First-principles data

1. inverse perovskite La3SnN, (1 1 0) surface plane: r2SCAN+rVV10 γ_surf 1.09 J m-2
2. CsTlF2 (P21/m), (1 1 1) surface plane: r2SCAN+rVV10 γ_surf 0.22 J m-2